gas-phase dissociation GaH3(SMe2) → GaH2(SMe2) + H; PBE0-D3(BJ)//ωB97X-D3(BJ) (remark: not checked against measurements); bond dissociation energy D_0 3.35 eV